Computed values

Calculations on CdTiGa₂ (P4/mmm) with r2SCAN meta-GGA yield an elastic tensor component C33 of 187.8 GPa, an elastic tensor component C44 of 44.28 GPa, a Poisson's ratio ν_H in the Hill approximation of 0.279, a longitudinal sound velocity v_l (polycrystalline) of 4.827 km s⁻¹, a transverse sound velocity v_t of the polycrystalline aggregate of 2.673 km s⁻¹ and an elastic-constant Debye temperature T_D of 346.9 K.
With r2SCAN meta-GGA, we obtain for Ti₆TlInN₂ (P4/mmm) (1/1 superlattice) a formation enthalpy of -0.93 eV atom⁻¹.
With DFT (PBEsol), we obtain for Ti₂Ta₂Ru₂Co₃Ni₃ (R3m) (1/1 superlattice) a formation enthalpy of -0.27 eV atom⁻¹.
Calculations on HfZrNi₂Ge₄ (P4mm) with MACE-MPA-0 (machine-learned potential) yield an elastic tensor component C44 of 91.01 GPa, a Poisson's ratio ν_H in the Hill approximation of 0.254, a longitudinal sound velocity v_l (polycrystalline) of 4.981 km s⁻¹, a transverse sound velocity v_t of the polycrystalline aggregate of 2.861 km s⁻¹ and an elastic-constant Debye temperature T_D of 373.7 K.
Calculations on Ni₅CuSb₂ (R-3m) with r2SCAN meta-GGA yield an a-axis length of 4.163 Å, a lattice parameter c of 20.46 Å, a mass per unit volume of 9.742 g/cc, a mean distance to the closest neighbouring atom of 2.536 Å and an average nearest-neighbor distance around Sb (CN = 8) of 2.553 Å.
With RPA@r2SCAN, we obtain for SiGeS₄ (I-4) (1/1 superlattice) a formation enthalpy of -0.69 eV atom⁻¹.
Calculations on LaRu₂AsSi (I4mm) with MACE-MPA-0 (machine-learned potential) yield a formation enthalpy of -0.86 eV atom⁻¹.
Calculations on TiNbMoRu₄Ag (P4/mmm) (1/1 superlattice) with PET-MAD-S 1.6 (machine-learned potential) yield a Voigt–Reuss–Hill shear modulus of 88.66 GPa, a Young's modulus E in the Hill approximation of 231.9 GPa, an elastic tensor component C11 of 341.1 GPa, an elastic tensor component C12 of 143.0 GPa, an elastic tensor component C13 of 137.6 GPa and an elastic tensor component C33 of 297.8 GPa.
Calculations on ZnSnTe₂ (P-3m1) (3/3 superlattice) with r2SCAN meta-GGA yield a formation enthalpy of -0.23 eV atom⁻¹.
Calculations on Ti₂SiGe (Pmc2₁) (1/1 superlattice) with SCAN yield an electronic density of states near the Fermi level (within about 0.4 eV) of 0.384 states/eV per atom.
With DFT (PBEsol), we obtain for ZrPd₂Zn (P6₃/mmc) a V/N of 16.6 Å³ per atom.
With PBEsol+DMFT, we obtain for TiZnMg₂ (P4/mmm) a max. long-lived d moment (PM state) of 0.928 μB, a maximum instantaneous local moment of a d shell of 2.034 μB and a quasiparticle mass renormalization of 1.759.
With AM05, we obtain for Co₂ZrGe₂ (I4/mmm) a calculated energy gap of 0.00 eV.
Calculations on Fe₂MnPt (P-6m2) with r2SCAN meta-GGA yield a calculated energy gap of 0.00 eV.
With SCAN+rVV10, we obtain for Sb₃TeS (P2/m) (1/1 superlattice) (remark: doubtful: it includes the strain energy of another functional's geometry) a formation enthalpy of -0.05 eV atom⁻¹.
Calculations on Ta₄CoNi (Cmmm) (2/2 superlattice) with r2SCAN meta-GGA yield a reflectance at 589 nm of 58.05 %, a refractive index at a wavelength of 589 nm of 3.410, a k at 589 nm of 3.615, a refractive index at a wavelength of 193 nm of 1.712 and a k at 193 nm of 2.526.